{"compound": "decomposition of surface-bound CH3C(C)CH2 to surface-bound CH3C(C)CH and hydrogen adatom on Ru(10-15)", "method": "optB88-vdW//rev-vdW-DF2", "remark": "not checked against measurements", "reaction energy (each species adsorbed separately) [eV]": -0.36}
{"compound": "4H-SiC substrate with its polar faces covered by nitrided SiO2", "system": "interstitial H (charge +1; 0.8 Å into the amorphous SiO2 from the interface at the C face (000-1) of 4H-SiC; nearest its centre are H at 0.0 Å, O at 1.0 Å and O at 1.5 Å) in a stack", "method": "PBEsol on HSE06 geometries", "remark": "atoms' shifts narrowly missed their lab check; one small model of the interface", "initial-state Si 2p binding-energy shift caused by the defect (one atom 2.6 Å from the defect's centre, the higher in value of 2 sorts there) [eV]": 0.88, "initial-state O 1s binding-energy shift caused by the defect (one atom 2.6 Å from the defect's centre) [eV]": 1.11, "initial-state C 1s binding-energy shift caused by the defect (one atom 2.9 Å from the defect's centre) [eV]": 0.58, "initial-state O 1s binding-energy shift caused by the defect (one atom 3.0 Å from the defect's centre, the lower in value of 2 sorts there) [eV]": 0.62, "initial-state O 1s binding-energy shift caused by the defect (one atom 3.0 Å from the defect's centre, the higher in value of 2 sorts there) [eV]": 0.86, "initial-state Si 2p binding-energy shift caused by the defect (one atom 3.0 Å from the defect's centre) [eV]": 0.52}
{"compound": "NiO(100), starting from the clean surface, with 2.9 O per nm² each exchanged for 2 Cl", "system": "reaction O(surface) + Cl2(g) → 2 Cl(surface) + 1/2 O2(g), 1.38 nm² slab cell", "method": "RPBE//r2SCAN+rVV10", "remark": "not checked against measurements; a rebuilt layer, which a real surface needn't reach", "mean reaction energy (from zero up to this coverage) [eV]": -0.61}
{"compound": "cyclo-CH2CH2CH2CH2CH2CH2 adsorbed on Ni(111)", "method": "rev-vdW-DF2", "remark": "this method missed its lab check on binding energies", "harmonic free energy of adsorption at 10 Pa (200 °C) [eV]": 0.48, "harmonic free energy of adsorption at 10 Pa (300 °C) [eV]": 0.70, "harmonic free energy of adsorption at 10 Pa (400 °C) [eV]": 0.92}
{"compound": "halite-type AlN with scandium replacing 45.8% of the host cations", "system": "unstressed, disorder represented by a single Al26Sc22N48 quasirandom cell", "method": "r2SCAN+rVV10", "lattice constant a [Å]": 4.272}
{"compound": "amorphous indium zinc oxide with an atomic In:Zn ratio of 1:5", "system": "In atom (neighbours O at 2.10, 2.13, 2.18, 2.25 and 2.30 Å; H at 2.05 Å; nearest metal Zn at 2.72 Å; 2.05 Å from the defect) at interstitial H (charge 0; as H on metal; nearest metals Zn at 1.8 Å, In at 2.0 Å, Zn at 2.8 Å, Zn at 2.9 Å and Zn at 3.0 Å)", "method": "DFT (r2SCAN)", "remark": "a learned potential made the glass; the structure isn't a minimum in HSE06; this method's Ga and In couplings were 30 to 70% too small in two measured radicals; the isotropic part lacks core polarization; this form is never the stable one in HSE06", "isotropic ¹¹⁵In hyperfine coupling [MHz]": -207, "principal ¹¹⁵In hyperfine value (smallest in size) [MHz]": -161, "principal ¹¹⁵In hyperfine value (middle in size) [MHz]": -227, "principal ¹¹⁵In hyperfine value (largest in size) [MHz]": -233}
{"compound": "gas-phase dissociative ionization e⁻ + NEtMe → CH3CH2NCH2 + H⁺ + 2 e⁻", "system": "parent molecule: ethylmethylaminyl radical", "method": "r2SCAN-D4//ωB97X-D3(BJ)", "remark": "not checked against measurements", "thermochemical threshold energy at 0 K [eV]": 15.27}
{"compound": "gas-phase ion-pair formation e⁻ + TeMe(CF3) → Te(CF3)⁻ + CH3⁺ + e⁻", "method": "ωB97M-V//ωB97X-D3(BJ)", "remark": "not checked against measurements", "thermochemical threshold energy at 0 K [eV]": 9.46}
{"compound": "an antiparallel bilayer of PtSe2 in AbC CbA stacking", "system": "at +4% biaxial strain, sites lettered from the bottom, anions in capitals", "method": "HSE06-D3(BJ) on r2SCAN+rVV10 geometries", "remark": "not checked against measurements; sensitive to the layer spacing, which this method didn't relax", "energy relative to AbC AcB stacking [meV per unit cell]": 255.80}
{"compound": "tetragonal (P42/nmc) Hf0.75Zr0.25O2", "system": "stress-free, one quasi-random Hf24Zr8O64 cell", "method": "DFT (PBEsol)", "shortest edge of the pseudocubic cell [Å]": 5.051, "middle edge of the pseudocubic cell [Å]": 5.051, "longest edge of the pseudocubic cell [Å]": 5.171}
{"compound": "amorphous-state GaF3", "system": "reaction Ga* + 3 F* → Ga vacancy + GaF3(g) at a top Ga atom (originally bonded to 5 F), 1.39 nm² slab cell", "method": "HSE06-D3(BJ)//r2SCAN+rVV10", "remark": "not checked against measurements; one site of one small amorphous model", "desorption energy of the etch product [eV]": 2.78}
{"compound": "the gas-phase ion-pair formation e⁻ + PCl3 → PCl2⁺ + Cl⁻ + e⁻", "method": "ωB97M-V//ωB97X-D3(BJ)", "remark": "not checked against measurements", "thermochemical threshold energy at 0 K [eV]": 8.23}
{"compound": "N on O's site in amorphous In-Zn oxide (In:Zn = 1:2)", "system": "at an O site originally bonded to Zn at 1.96 Å, Zn at 2.03 Å, In at 2.06 Å, In at 2.46 Å", "method": "HISS", "remark": "a learned potential made the glass; not checked against measurements, and a related check on crystals missed; one site in one model", "transition level below conduction band (+1/-1) [eV]": 0.92, "transition level above valence band (+1/-1) [eV]": 1.91}
{"compound": "gaseous CdH⁻", "system": "singlet, anion of: cadmium monohydride", "method": "ωB97X-D3(BJ)", "Cd-H distance [Å]": 1.976}
{"compound": "gas-phase ligand exchange MoH2Cp2 + Al(C2H5)3 → MoH(C2H5)Cp2 + AlH(C2H5)2", "method": "PW6B95-D3(BJ)//ωB97X-D3(BJ)", "remark": "not checked against measurements", "activation enthalpy at 298 K (from separated reactants, singlet path) [kJ/mol]": 117.4}
{"compound": "amorphous Al2O3 with 7.2 OH per nm²", "system": "reaction [C4H7O2]* + Mo(CO)6 → [C4H7O2]Mo(CO)5* + CO at a full inhibitor layer of butanoic acid (bound by nPrCOOH + OH* → C4H7O2* + H2O; 4.5 per nm²), 1.11 nm² cell", "method": "ωB97M-V//r2SCAN+rVV10", "remark": "not checked against measurements; one patch of a glass that a learned potential made; the slab has a lower form", "transition-state energy (relative to the separated reactants) [eV]": 1.00, "activation barrier (from the adsorbed state) [eV]": 1.54, "reaction energy (from the separated reactants to the adsorbed products) [eV]": 0.68, "reaction energy (from the separated reactants to the separated products) [eV]": 0.76}
{"compound": "bare Ge(100), with buckled dimers (p(2×2))", "system": "Si atom (in SiH3; bonded to 3 H, and to Ge of the surface; one of 2 alike) of reacted Si2H6 (split into 2 × SiH3 (on Ge)), coverage 0.78 per nm²", "method": "r2SCAN ΔSCF on r2SCAN+rVV10 geometries", "remark": "its lab check passed, but had no case like this; other products may be lower", "core-level Si 2p3/2 binding energy (from the vacuum level of the adsorbate-free surface, calibrated to one measured line) [eV]": 104.73}
{"compound": "rock-salt magnesium oxide", "system": "P-on-O substitution, total spin moment of 1 μB in the +4 charge state and 0 μB in the +3 charge state", "method": "hybrid DFT (HSE06)", "remark": "it has rearranged away from the named sites; one charge is never the lowest (negative U); an unsure charge correction; such energies were too low in their lab check", "vertical emission energy if radiative (electron capture at charge +4) [eV]": 4.00, "vertical photoionization energy (electron release from charge +3) [eV]": 6.52, "vertical photoionization energy (hole release from charge +4) [eV]": 2.54}
{"compound": "FSG (SiOF) with 7 at.% F (modeled as Si36F8O68)", "system": "reaction Si-F + HF → Si-F + HF of one molecule with one Si-F bond, at one 1.58 Å bond picked for a low transition state, with the attacked Si bonded to F at 1.58, O at 1.60, O at 1.61 and O at 1.61 Å, and the leaving F to Si at 1.58 Å, the 2nd of 2 such", "method": "PBE0-D3(BJ) on r2SCAN+rVV10 geometries", "remark": "the same calculation in r2SCAN+rVV10 missed its lab check on reaction energies; the glass is a bond-switching model; an exchange, so it measures only a rearrangement of the glass", "reaction energy (from the free gas and the empty glass, with the by-product removed to the gas, negative if favourable) [eV]": 0.00}
{"compound": "Si(111), with one H on each top Si atom", "system": "etch step (*Si)Si(OH)3 + HF(g) → *SiH + SiF(OH)3(g) (HF breaking the last Si-Si back bond), 1.15 nm² cell", "method": "rev-vdW-DF2//r2SCAN+rVV10", "remark": "not checked against measurements", "adsorption energy before reaction (negative if bound) [eV]": -0.53, "reaction energy (from the separated reactants to the separated products) [eV]": -1.11, "reaction energy (from the separated reactants to the adsorbed products, before desorption) [eV]": -1.35, "desorption energy of the gaseous product [eV]": 0.23}
{"compound": "orthorhombic Mo2BC (molybdenum borocarbide)", "space_group": "Cmcm", "system": "relaxed using the r2SCAN functional, c the shortest axis and b the longest", "method": "r2SCAN with spin–orbit coupling + Boltzmann transport with a constant relaxation time", "remark": "the same calculation in r2SCAN missed its lab check on Hall coefficients for a constant mean free path; the lattice has imaginary phonons at 295 K in one or more functionals; so anisotropic that a polycrystal's value can lie far from the mean", "ordinary weak-field Hall coefficient at 295 K (negative if electron-like) (field along a) [×10⁻¹⁰ m³/C]": -1.94, "ordinary weak-field Hall coefficient at 295 K (negative if electron-like) (field along b) [×10⁻¹⁰ m³/C]": -1.37, "ordinary weak-field Hall coefficient at 295 K (negative if electron-like) (field along c) [×10⁻¹⁰ m³/C]": -2.77, "ordinary weak-field Hall coefficient at 295 K (negative if electron-like) (averaged over directions) [×10⁻¹⁰ m³/C]": -2.03}
{"compound": "amorphous oxide with a metal composition of In:Ga:Zn = 1:2:1", "system": "18 In atoms, quenched, defect-free, sample ID 1", "method": "r2SCAN with semicore states", "remark": "such values missed their lab check, which had only other elements; a learned potential made the glass", "mean size of the quadrupole coupling C_Q of ¹¹⁵In (over all) [MHz]": 210, "mean size of the quadrupole coupling C_Q of ¹¹⁵In (over the 10 bonded to 5 O) [MHz]": 233, "mean size of the quadrupole coupling C_Q of ¹¹⁵In (over the 8 bonded to 6 O) [MHz]": 181}
{"compound": "a single Cu adatom at an A step (with a square microfacet), with Mg in every second site of its edge, of Cu(111)", "method": "RPBE", "remark": "the same calculation in r2SCAN+rVV10 missed its lab check on metal adatoms; the adatom is metastable, as it's lower once it enters or rearranges the surface; the added element's arrangement is assumed", "adsorption energy at the step's foot, from the free atom (negative if bound) [eV]": -2.804}
{"compound": "layer of adsorbed (CH3)3CN on Mo/Si-terminated tetragonal MoSi2(110)", "system": "slab cell with a surface area of 1.61 nm²", "method": "r2SCAN+rVV10//rev-vdW-DF2", "remark": "not checked against measurements; a forced packing, past saturation", "mean formation energy per adsorbate (3.7 per nm², against CH4(g), NH3(g) and H2(g)) [eV]": 2.51}
{"compound": "Al3Sc", "space_group": "Pm-3m", "system": "randomly placed Al vacancies, 12.0 per 100 lattice sites, or 16% of the Al sites", "method": "DFT (PBEsol)", "density [g/cm³]": 2.82, "volume change from the perfect crystal with as many sites (uncertain by 0.5 points or more) [%]": -2.0}
{"compound": "amorphous InGaZnO4 with 6.9 OH groups/nm²", "system": "surface Ga atom (bonded to 4 O, and to N of the adsorbate; 0.7 Å below the adsorbate-free surface's top heavy atom) beside intact adsorbed HfCp(NMe2)3, coverage = 0.86/nm2", "method": "HSE06 ΔSCF on r2SCAN+rVV10 geometries", "remark": "its lab check passed, but had no case like this; one small patch, and a learned potential made the glass; the surface is metastable, as it has a lower form", "core-level Ga 2p3/2 binding-energy shift (relative to the substrate's own line) [eV]": 0.06}
{"compound": "the reaction CpH* → (Cp)* + H* on Si-terminated NiSi2(111)", "method": "harmonic transition-state theory on rev-vdW-DF2", "remark": "this method missed its lab check on barriers", "log10 of the forward rate constant in s⁻¹ (200 °C)": 2.5, "log10 of the forward rate constant in s⁻¹ (300 °C)": 4.5, "log10 of the forward rate constant in s⁻¹ (400 °C)": 6.0, "log10 of the backward rate constant in s⁻¹ (300 °C, per site at unit coverages)": 5.2, "log10 of the reaction probability per collision from the gas (300 °C)": -1.5}
{"compound": "cubic Al (aluminum)", "space_group": "Fm-3m", "system": "cleavage along a (111) plane doped with Cr at Al sites, Γ_Cr = 3.63 nm⁻² (1 per 4 primitive 2D cells), cell charge q = 0, cut between atomic planes spaced by 2.30 Å, post-cleavage state with Cr on the geometry-optimized surface", "method": "DFT (r2SCAN)", "work function (of the face with Cr) [eV]": 4.2}
{"compound": "gaseous [La(iPr)3]2", "method": "PBE0-D3(BJ)", "shortest La-C distance (centre to ligand) [Å]": 2.456, "longest La-C distance (centre to ligand) [Å]": 2.734, "intrinsic atomic orbital charge on the central La [e]": 0.91, "Bader charge on the central La [e]": 1.81, "distance between the two central atoms [Å]": 3.645}
{"compound": "a-MoO3 with 4.1 OH/nm² (Mo native oxide model)", "system": "(dimethylamino)trimethylsilane adsorbed, 10 Pa gas pressure, 1.46 nm² cell", "method": "transition-state theory on r2SCAN+rVV10", "remark": "not checked against measurements; a lower, reacted state exists; an electron probably moves on adsorption; one patch of a glass that a learned potential made; the adsorbed molecule is an ion", "log10 of the equilibrium fractional coverage by the intact molecule, ignoring reactions (250 °C)": -5.5}
{"compound": "gaseous CuCl(CNMe)⁺", "system": "doublet, cation of: chloro(methyl isocyanide)copper", "method": "ωB97X-D3(BJ)", "zero-point energy [eV]": 1.333, "lowest harmonic wavenumber [cm-1]": 27, "highest harmonic wavenumber [cm-1]": 3199}
{"compound": "Si3N4 with an amorphous structure", "system": "reaction Si-N + NH3 → Si-NH2 + H-N of one molecule with one Si-N bond, representative scissile bond of 1.74 Å, attacked Si center 4-fold coordinated by N, departing N 3-fold by Si, angled 118° and 124° from that bond", "method": "r2SCAN+rVV10", "remark": "this method missed its lab check on reaction energies; a learned potential made the glass; other bonds change too; the attacked bond doesn't fully break", "free energy of reaction (each gas at 1 bar, 25 °C) [eV]": 3.15, "free energy of reaction (each gas at 1 bar, 400 °C) [eV]": 3.83, "free energy of reaction (each gas at 1 bar, 900 °C) [eV]": 4.72}